{"compound": "Nb3W2Mo4", "space_group": "P-3m1", "method": "MACE-MPA-0 (machine-learned potential)", "bulk modulus B [GPa]": 305}